First-principles data

Q: What does r2SCAN meta-GGA give for 2H-YCuO<sub>2</sub>(21-30) [P6<sub>3</sub>/mmc]?
A: The surface formation energy is 1.05 J/m2.

Task: estimate the r²SCAN+rVV10 result for Li<sub>6</sub>Bi<sub>7</sub>Te<sub>14</sub>(0001) [P-3m1].
Answer: surface formation energy 0.18 J/m2

Q: What does r2SCAN meta-GGA give for Ac<sub>3</sub>AsSe<sub>3</sub>(21-31) [R3c] (remark: may be polar)?
A: The surface formation energy is 0.81 J/m2.

Q: What does DFT-LDA give for the (111) surface of AcSnGe [Cmcm]?
A: The surface formation energy is 0.65 J/m2.

Task: estimate the r²SCAN+rVV10 result for thiospinel CuIr<sub>2</sub>S<sub>4</sub>(111).
Answer: surface formation energy 1.28 J/m2

Q: What does r2SCAN meta-GGA give for Ba<sub>2</sub>CuGaS<sub>4</sub>(100) [I-4]?
A: The surface formation energy is 0.40 J/m2.

Task: estimate the r2SCAN meta-GGA result for CaAl<sub>2</sub>O<sub>4</sub>(101) [Pmmn].
Answer: surface formation energy 1.44 J/m2

Q: What does r2SCAN meta-GGA give for Ti<sub>3</sub>BO(010) [Cmcm]?
A: The surface formation energy is 1.61 J/m2.